First-principles data

crystal & symmetry & system & method & remark & result \\
\hline
BaMgPCl & P4/nmm & - & DFT (LDA) & - & computed E$_g$ 0.0 eV \\
Hf$_2$Sn$_2$SeS$_7$ & P1, triclinic & (001) biaxial strain, ε = +1.5% & DFT-PBEsol & - & length of lattice vector a 6.021 Å; unit-cell edge length b 6.463 Å; lattice parameter c 6.349 Å; ρ 6.040 g/cm3; average distance from each atom to its closest neighbor 2.554 Å; min. S–1NN distance 2.507 Å \\
Fe$_4$CoPd & Pm, monoclinic & - & DFT-PBEsol & - & average of the 8 shortest interatomic distances from the Pd site 2.582 Å \\
KRbPb2O3 & R-3m & - & MS2 & - & computed E$_g$ 1.4 eV \\
Ti2ZrMoS8 & C2/m & - & GFN1-xTB (tight binding) & - & bulk elastic modulus 27 GPa \\
Cd$_4$Mg$_2$S$_5$Te & P3m1, trigonal & - & DFT-PBE & - & conduction-band effective mass 0.15 mₑ \\
AgNCO & R3m & - & DFT-PBEsol & - & cell volume per atom 15 Å³ per atom \\
Si$_2$CN$_4$ & Aea2, orthorhombic & - & DFT-PBEsol & - & computed E$_g$ 4.2 eV \\
Fe$_3$Pt & Pm$\bar{3}$m, cubic & - & MS2 & doubtful & DOS within ~0.2 eV of E$_F$ 1.272 states/eV per atom; Fermi velocity averaged over the Fermi surface 3.564 10⁵ m/s \\
Al$_8$P$_7$As & Cm, monoclinic & (010) biaxial strain, ε = +2% & DFT-PBEsol & - & distance from Al to its farthest first-shell neighbor 2.665 Å; relative change in the (010) interplanar spacing -1.112 % \\
CsRbF$_2$ & P4/mmm, tetragonal & - & DFT-PBEsol & - & cell volume per atom 24 Å³ per atom \\
MgHfO3 & R-3 & - & MACE-MPA-0 (machine-learned potential) & - & bulk elastic modulus 143 GPa \\